Computed values

Q: What does r²SCAN give for the (010) surface of La2Ni2Ga [C2/c] (8.2 Å film)?
A: The surface energy σ is 1.13 J m⁻².

Q: What does HSE give for a neutral Se interstitial in TiMo3Se5Te3 [P1] (24-atom cell)?
A: The DOS near EF (about ±0.4 eV) is 0.250 states/eV per atom.

Task: estimate the r2SCAN+rVV10 result for Te at the I position in antimony selenoiodide [Pnma, #62] (with 8.33% tellurium).
Answer: total spin magnetic moment of the cell 1 μB and highest spin magnetic moment among all atomic sites 0.385 μB

Q: What does GGA-PBEsol give for PtNiCuAl3 [P3m1]?
A: The DOS near EF (about ±0.4 eV) is 0.271 states/eV per atom.

Task: estimate the HSE result for NaTmS2O8 [P21/m, #11].
Answer: highest spin magnetic moment among all atomic sites 1.956 μB

Task: estimate the GGA-PBEsol result for a neutral Si vacancy defect in LaAu6Si2 [P4/mmm, #123] (36-atom supercell, elemental reference states) (remark: doubtful).
Answer: defect formation energy 1.49 eV

Task: estimate the HSE result for Au at the Pd position in CaPt3PdB [P6/mmm, #191] (on 1 of 6 sublattice sites).
Answer: DOS near EF (about ±0.4 eV) 0.317 states/eV per atom

Task: estimate the r2SCAN+D3(BJ)-ATM result for Cu at the Cd position (site 1 of 6) in ordered CdS0.5Se0.5 [Pm, #6] (on 1 of 12 sublattice sites) (remark: doubtful: the moment doesn't fit the electron count, so bands are partly filled on this k-mesh).
Answer: total spin magnetic moment of the cell 0.827 μB and highest spin magnetic moment among all atomic sites 0.292 μB

Q: What does HSE give for Zr at the Nb position in ζ-niobium pentoxide (on 1 of 8 sublattice sites)?
A: The substitutional energy is 0.64 eV.

Task: estimate the r2SCAN+SOC result for a (010) slab of Hf3WC4 [C2/m, #12] (4.8 Å thick film).
Answer: DOS near EF (about ±0.2 eV) 0.347 states/eV per atom

Q: What does MACE-MPA-0 (machine-learned potential) give for Ti3V3Pt2 [R32, #155]?
A: The incompressibility is 161 GPa.

Q: What does PBEsol+D3 give for a sheet of As2Se3 [C2/m] (1 layer)?
A: The E_vac − E_VBM is 5.07 eV.